Simulation summary

Within rev-vdW-DF2, CO adsorbate on Ru/Si-terminated RuSi(110) in the CsCl structure (remark: this method missed its lab check on binding energies) is found to have a harmonic free energy of adsorption at 10 Pa (200 °C) of -0.61 eV, a harmonic free energy of adsorption at 10 Pa (300 °C) of -0.38 eV and a harmonic free energy of adsorption at 10 Pa (400 °C) of -0.15 eV.

Within RPBE ΔSCF on r²SCAN+rVV10 geometries, an Al atom (bonded to 3 Br, and to 3 Cu of the surface) of intact adsorbed AlBr3 on adsorbate-free Cu (111) facet (coverage 1.14 per nm²) (remark: its lab check passed, but had no case like this; its calibration, in a metal, may not carry over) is found to have a core-level Al 2p3/2 binding energy (from the Fermi level, calibrated to one measured line) of 73.89 eV.

Within r²SCAN on r²SCAN+rVV10 geometries, a surface Mo atom (bonded to O and 10 Mo, and to C and In of the adsorbate; 1.1 Å below the adsorbate-free surface's top heavy atom) beside reacted InMe3 (split into CH3In (on Mo) and 2 × CH3 (on Mo)) on Mo(110), with half a layer of O in threefold hollows (2×1) (coverage 0.89 per nm²) (remark: other products may be lower) is found to have a Bader charge of Mo (ground state) of 0.53 e and a Bader charge of Mo (with the core hole, counting its charge) of 0.06 e.

The reaction C4H7O* + H2 → butanal + H* at a full inhibitor layer of butanal (bound by butanal → C4H7O* + ½ H2; 4.0 per nm²) on bare (110) face of tungsten (1.48 nm² cell, gas at 10 Pa) was studied in transition-state theory on r²SCAN+rVV10 (remark: this method missed its lab check on layers' densities and losses; a lower path may exist; the saddle may be that of another motion), where its Arrhenius activation energy of the reaction from the adsorbed state (250 °C) equals 1.14 eV, its log10 of the prefactor of the reaction from the adsorbed state in s⁻¹ (250 °C) equals 11.1, its log10 of the rate constant of the reaction from the adsorbed state in s⁻¹ (250 °C) equals 0.1, its log10 of the reverse rate constant in s⁻¹ (250 °C) equals -6.3 and its log10 of the reaction probability per collision (250 °C) equals -13.3.

the gas-phase reaction AlH2(NEt2) → AlH + HNEt2 was studied in PBE0-D3(BJ) (remark: not checked against measurements), where its activation enthalpy at 298 K (one step) equals 264.3 kJ/mol and its activation entropy at 298 K and 1 bar (one step) equals 5 J/(mol K).

AlH<sub>2</sub>(N(CH<sub>3</sub>)<sub>2</sub>)* → AlH(N(CH<sub>3</sub>)<sub>2</sub>)* + H* on Al/Sc-terminated Al<sub>3</sub>Sc(111) was studied in rev-vdW-DF2 (remark: this method missed its lab check), where its activation barrier from the adsorbed reactant equals 0.34 eV and its energy of the transition state relative to the gas-phase reactant equals -1.70 eV.

ScPtP [Pnma] (r2SCAN structure, axes b < a < c) was studied in r²SCAN + SOC (remark: its Fermi surface is small, so slight doping could change this greatly), where its ballistic conductance per area (across the (111) plane) equals 0.0441 ×10¹⁵ S/m².

the splitting of Al(CH<sub>3</sub>)F* into AlF* and CH<sub>3</sub>* on the Al<sub>3</sub>Ti(110) surface with aluminum as the outermost layer was studied in rev-vdW-DF2 (remark: this method missed its lab check; the top lies below the separated reactants or products), where its activation barrier from the adsorbed reactant equals 0.53 eV.

A Zn atom (neighbours O at 1.94, 1.99 and 2.09 Å; H at 1.80 and 1.95 Å; nearest metal Zn at 2.96 Å; 1.8 Å from the defect) at an O vacancy holding two H (charge +1; as two H on metals; the missing O was bonded to 2 In and 2 Zn; nearest metals Zn at 2.0 Å, In at 2.0 Å, Zn at 2.2 Å, In at 2.9 Å and Ga at 3.0 Å) in a-InGaZnO (In:Ga:Zn = 1:1:4) was studied in r²SCAN (remark: a learned potential made the glass; the structure isn't a minimum in HSE06; the isotropic part lacks core polarization; this form is never the stable one in HSE06), where its isotropic ⁶⁷Zn hyperfine coupling equals -32.1 MHz, its principal ⁶⁷Zn hyperfine value (smallest in size) equals -21.0 MHz, its principal ⁶⁷Zn hyperfine value (middle in size) equals -31.2 MHz and its principal ⁶⁷Zn hyperfine value (largest in size) equals -43.9 MHz.

A surface O atom (bonded to H and 2 Al, and to Br of the adsorbate; donating 2 H bonds to O; 0.1 Å above the adsorbate-free surface's top heavy atom) beside intact adsorbed BrF3 on hydroxylated α-Al<sub>2</sub>O<sub>3</sub>(0001) (15.3 bridging OH/nm²) (coverage 0.73 per nm²) was studied in HSE06 ΔSCF on r²SCAN+rVV10 geometries (remark: its lab check passed, but had no case like this), where its core-level O 1s binding energy (from the vacuum level of the adsorbate-free surface, calibrated to one measured line) equals 536.02 eV and its core-level O 1s binding-energy shift (relative to the substrate's own line) equals 1.87 eV.

Within TASK, aluminum on the indium site near the interface of a-HfO<sub>2</sub> on a-In<sub>3</sub>GaZn<sub>2</sub>O<sub>8</sub> (1.5 Å into the amorphous In3GaZn2O8 from interface 1) (remark: one site in one model; shallow levels aren't counted) is found to have a stable charge across the gap of amorphous In3GaZn2O8 of 0.00 e.

Within r²SCAN+rVV10, lone lithium atom on a free-standing one-layer 1H-MoSe<sub>2</sub> membrane with a small pore of two neighbouring missing Se columns (where it lands, in a periodic sheet of 77 atoms) is found to have a highest filled level relative to the vacuum (on the atom's side) of -5.24 eV and a lowest empty level relative to the vacuum (on the atom's side) of -5.10 eV.

Within r²SCAN, S substituting for Si at the (101) twin boundary in C54 TiSi2 (most stable site, one solute atom per 0.80 nm², with a the shortest axis and c the longest) is found to have a shortest S-Ti distance from the solute of 2.44 Å, a shortest S-Si distance from the solute of 2.67 Å, a Bader charge of the S solute of -1.17 e and a Voronoi volume of the S solute of 14.1 Å³.

The reaction Si-O + H2O → Si-OH + H-O of one molecule with one Si-O bond in MgSiO<sub>3</sub> (amorphous) (lowest found in a search over such bonds) was studied in r²SCAN+rVV10 (remark: barely checked against measurements; a learned potential made the glass; probably about 0.2 eV too low, to judge by coupled cluster on molecules; the search is unsure in glasses with a metal; the attacked bond doesn't fully break), where its transition-state energy (relative to the free gas and the empty glass) equals -0.11 eV.

The reaction O-Hf(NEtMe)3* + HCOOH → O-Hf(NEtMe)2(O2CH)* + HNEtMe (co-reactant's ligand exchange; following O-H* + Hf(NEtMe)4 → O-Hf(NEtMe)3* + HNEtMe; the grafted Hf is bonded to one O and one OH of the surface) on alpha-cristobalite SiO<sub>2</sub> (101) surface, single silanol coverage 4.9 /nm² (1.63 nm² cell) was studied in HSE06-D3(BJ)//r²SCAN+rVV10 (remark: not checked against measurements), where its adsorption energy before reaction (negative if bound) equals -0.70 eV and its reaction energy (from the separated reactants to the separated products, at the best site found) equals -1.04 eV.

An ordered monolayer of the alcohol C4H10O (R-OH → RO* + ½ H2, R = butyl) on Co(0001) (clean surface) was studied in optB88-vdW on rev-vdW-DF2 geometries (remark: not checked against measurements; a small difference, which magnifies errors), where its reaction energy per added molecule (on going from 3.81 to 4.76 per nm², negative if favourable) equals -0.8 eV and its reaction energy per added molecule (on going from 4.76 to 5.44 per nm², negative if favourable) equals -0.6 eV.

The reaction Mo(cht)(CO)3 → Mo(cht)(CO)2* + CO (Mo(cht)(CO)3 = tricarbonyl(cycloheptatriene)molybdenum) on amorphous MoO<sub>3</sub> with 4.1 OH/nm² (model of the native oxide on Mo) (1.46 nm² cell) was studied in rev-vdW-DF2//r²SCAN+rVV10 (remark: not checked against measurements; one patch of a glass that a learned potential made), where its reaction energy (from the separated reactants to the separated products) equals 0.17 eV.

the H adatom on the Si-terminated IrSi(011) surface (axes b < a < c, 1.3 H atoms/nm², most stable site) was studied in rev-vdW-DF2 (remark: this method missed its lab check on pure metals), where its adsorption energy (H taken from gaseous ½ H2, negative if exothermic) equals -0.43 eV.

Within HSE, Ga on Ge's site in rutile GeO2 [P42/mnm] (in its lowest form at each charge) (remark: the supercell may bias an open shell's anisotropy; not checked against measurements) is found to have a change in formation energy at a hydrostatic volume change of -1.5% (charge 0) of 93 meV, a change in formation energy at a hydrostatic volume change of +1.5% (charge 0) of -92 meV, a change in formation energy at -2% biaxial strain in the (001) plane (charge 0) of 154 meV, a change in formation energy at +2% biaxial strain in the (001) plane (charge 0) of -137 meV, a change in formation energy at -1% strain under uniaxial stress along [100] (charge 0) of 19 meV and a change in formation energy at +1% strain under uniaxial stress along [100] (charge 0) of -21 meV.

MoSn<sub>2</sub> [P6<sub>2</sub>22] (r2SCAN structure) was studied in HSE, where its ballistic conductance per area (across the (0001) plane) equals 0.0955 ×10¹⁵ S/m², its ballistic conductance per area (across the (10-10) plane) equals 0.267 ×10¹⁵ S/m², its ballistic conductance per area (across the (11-20) plane) equals 0.271 ×10¹⁵ S/m² and its ballistic conductance per area (across the (10-11) plane) equals 0.258 ×10¹⁵ S/m².

Within CCSD(T)//PBE0-D3(BJ), the gas-phase reaction SnF4(OH2) → SnF4 + H2O (remark: not checked against measurements) is found to have a bond dissociation enthalpy at 298 K of 66.8 kJ/mol.

As on In's site in zinc-blende InP [F-43m] (charge +2, atom: P with 1 As at 2.37 Å and 3 In at 2.65 Å, 2.4 Å from the defect) was studied in r²SCAN, where its Bader charge of P (ground state) equals -0.59 e and its change in the Bader charge of P (from the perfect crystal) equals 0.23 e.

Within r²SCAN on HSE06 geometries, interstitial oxygen in HfZrO<sub>4</sub> [Pc] (polar orthorhombic phase, Hf and Zr in alternate (001) planes, charge -1, spin 1/2, about C1 symmetry, nucleus: O with 2 Hf at 2.02 to 2.10 Å and 1 Zr at 2.24 Å, 3.92 Å from the atom with the most spin) (remark: this charge is never the stable one) is found to have a quadrupole coupling eQVzz/h of ¹⁷O of 1.85 MHz and a net spin on the atom (in its Voronoi cell) of 0.021 electrons.

Within r²SCAN+rVV10, the reaction SiH2Cl2(g) → SiHCl2* + H* (dissociative adsorption; SiHCl2 goes to the Si atom and H to the Ga atom) at the two atoms of one dimer (bare Si and bare Ga) on unpassivated, adsorbate-free Si(001) surface, 2×1 (2.36 nm² cell) is found to have a zero-point correction to the activation barrier (from the adsorbed state) of -0.04 eV, a zero-point correction to the transition-state energy (relative to the separated reactants) of -0.02 eV, a zero-point correction to the adsorption energy before reaction of 0.02 eV and a zero-point correction to the reaction energy (from the separated reactants to the product) of -0.02 eV.